Computed values

KH2PO3S (Cm), +1% biaxial strain in the (100) plane by rSCAN => conduction-band effective mass 0.46 m₀
K2PdC2 (No. 164), (10-10) biaxial strain, ε = -0.75% by DFT-PBE (remark: doubtful) => conduction-band effective mass 0.36 m₀